{"compound": "monoclinic indium aluminum antimonide InAl2Sb3", "space_group": "Cc, #9", "system": "Sn_In", "method": "HSE06", "transition level above valence band (+1/0) [eV]": 1.34, "transition level below conduction band (+1/0) [eV]": 0.28, "transition level above valence band (0/-1) [eV]": 1.52, "transition level below conduction band (0/-1) [eV]": 0.10}
{"compound": "monoclinic Ba2SiSe4", "space_group": "P21/m, #11", "system": "vanadium substitutional on Si", "method": "r2SCAN+rVV10 with HSE06 band edges", "transition level above valence band (+1/0) [eV]": 1.20, "transition level below conduction band (+1/0) [eV]": 2.05, "transition level above valence band (0/-1) [eV]": 1.71, "transition level below conduction band (0/-1) [eV]": 1.54, "transition level above valence band (-1/-2) [eV]": 2.98, "transition level below conduction band (-1/-2) [eV]": 0.27}
{"compound": "CuZn2AlSe4", "space_group": "I-42m", "system": "Al vacancy", "method": "r2SCAN with HSE06 band edges", "remark": "further charges may be stable", "transition level above valence band (-2/-3) [eV]": 1.70, "transition level below conduction band (-2/-3) [eV]": 0.54}
{"compound": "Au2(SeO3)2(SeO4)", "space_group": "Cmc21", "system": "interstitial Cu", "method": "HSE06", "remark": "further charges may be stable", "transition level above valence band (+2/+1) [eV]": 1.19, "transition level below conduction band (+2/+1) [eV]": 1.48}
{"compound": "trigonal CsNO2", "space_group": "P3121, #152", "system": "Cl_O", "method": "HSE06", "transition level above valence band (+1/0) [eV]": 0.61, "transition level below conduction band (+1/0) [eV]": 3.68}
{"compound": "27R-SiC", "system": "B_C, on the 3a site, fractional coordinates 0, 0, 0.03", "expt.": "SiC (4H, P63mc): defect level above the valence band = 647 meV (for B, acceptor, hexagonal site, photoluminescence); SiC (6H, P63mc): defect level above the valence band = 723 meV (for B, acceptor, cubic site c1)", "method": "r2SCAN with HSE06 band edges", "transition level above valence band (+1/0) [eV]": 0.38, "transition level below conduction band (+1/0) [eV]": 2.54, "transition level above valence band (0/-1) [eV]": 1.04, "transition level below conduction band (0/-1) [eV]": 1.88}
{"compound": "monoclinic Hf2TeS6", "space_group": "C2/m, #12", "system": "Hf_i", "method": "HSE06", "remark": "further charges may be stable", "transition level above valence band (+1/0) [eV]": 1.75, "transition level below conduction band (+1/0) [eV]": 0.00}
{"compound": "rhombohedral gallium aluminum antimonide GaAlSb2", "space_group": "R3m, #160", "system": "vanadium substitutional on Ga", "method": "r2SCAN+rVV10 with HSE06 band edges", "transition level above valence band (0/-1) [eV]": 0.83, "transition level below conduction band (0/-1) [eV]": 0.22}